Computed values

PdNi7Ge4Si4 in Pm was studied in DFT-r2SCAN, where its enthalpy of formation equals -0.36 eV atom⁻¹. B12P6As3Bi2Sb in Pm was studied in DFT-PBEsol, where its enthalpy of formation equals 0.05 eV atom⁻¹. Within PET-OMat-S (machine-learned potential), LuCuAuIn in F-43m is found to have an enthalpy of formation of -0.48 eV atom⁻¹. Within DFT-PBEsol, Nb2TiVO8 in Cm is found to have an enthalpy of formation of -2.85 eV atom⁻¹. Within DFT-r2SCAN, SnSi3CGe3 in Cm (remark: doubtful: it includes the strain energy of another functional's geometry) is found to have an enthalpy of formation of 0.17 eV atom⁻¹. Within DFT-PBEsol, Pb2SnGeCl8 in P2/m is found to have an enthalpy of formation of -1.02 eV atom⁻¹. Within PET-OMat-S (machine-learned potential), Ge7C in Cm is found to have an enthalpy of formation of 0.27 eV atom⁻¹. Within WC, TiVCo2Si2 in P21/m (remark: doubtful: it includes the strain energy of another functional's geometry) is found to have an enthalpy of formation of -0.75 eV atom⁻¹. Within SevenNet-l3i5 (machine-learned potential), MnCo4Ni3 in P-4m2 is found to have an enthalpy of formation of 0.03 eV atom⁻¹. Within r2SCAN+D3(BJ), AgTePS in Cc (remark: doubtful: it includes the strain energy of another functional's geometry) is found to have an enthalpy of formation of -0.04 eV atom⁻¹. ZrHf2TiO8 in P-1 was studied in DFT-PBE, where its enthalpy of formation equals -3.37 eV atom⁻¹. HfZr2N3 in C2/m was studied in MACE-MPA-0 (machine-learned potential), where its enthalpy of formation equals -1.78 eV atom⁻¹. Within DFT-r2SCAN, Cs2RbSn3I9 in P-3m1 is found to have an enthalpy of formation of -1.18 eV atom⁻¹. Within DFT-r2SCAN, CaPbHf2O6 in Pmm2 (remark: doubtful: it includes the strain energy of another functional's geometry) is found to have an enthalpy of formation of -3.24 eV atom⁻¹. MgTaNbO6 in P42nm was studied in MACE-MPA-0+D3(BJ) (machine-learned potential), where its enthalpy of formation equals -2.94 eV atom⁻¹. Within DFT-PBE, Al4BAs4Sb in Cm (remark: doubtful: it includes the strain energy of another functional's geometry) is found to have an enthalpy of formation of -0.22 eV atom⁻¹.